Simulation summary

| Formula | Symmetry | System | Method | Density of states within about 0.4 eV of the Fermi level [states/eV per atom] |
|---|---|---|---|---|
| GaTa4Se8 | F-43m | - | GGA-PBE | 0.403 |
| rhombohedral Zr3N2 | R-3c, #167 | O incorporated on the N sublattice, 1 in 12 | GGA-PBEsol | 0.440 |
| rhombohedral Li2ZrRh4Bi | R-3m, #166 | - | GGA-PBEsol | 0.320 |
| orthorhombic ordered TiSi0.75Ge0.25 | Fmmm, #69 | Sb incorporated on the Ge sublattice, 1 in 4 | GGA-PBE | 0.665 |